{"formula": "ZnInGeAs₃", "sg": "#8", "case": "Ge_{In} defect, in the growth limit that most favours this defect", "xc": "r2SCAN+rVV10 with HSE06 band edges", "E_f(q = +1, E_F = E_VBM) [eV]": -0.05, "E_f(q = 0, E_F = E_VBM) [eV]": 0.25}
{"formula": "CoRh₄Ga₃ (011) surface", "sg": "#47", "case": "RhGa-terminated, with RhGa and RhGa beneath and, on the other side, CoRh-terminated, with RhGa beneath", "xc": "DFT-r2SCAN", "mean specific surface energy [J m⁻²]": 2.11, "directionally averaged mean tensile surface stress f [N/m]": 1.6}